DFT results

crystal & symmetry & system & method & largest spin moment on one atom [μB] & energy relative to the unstrained cell [meV/atom] & mean in-plane stress, positive in tension [GPa] \\
\hline
tetragonal Cu2MnSiSe4 & No. 121 & +0.8% isotropic strain within the (001) plane & HSE & 4.573 & 0.713 & 0.623 \\